DFT results

[rev-vdW-DF2] CH3CHCHCCH adsorbed on the Al/Ir termination of IrAl(110) (remark: this method missed its lab check): Ead (negative = bound) = -2.85 eV, formation energy w.r.t. CH4(g) + H2(g) = 4.49 eV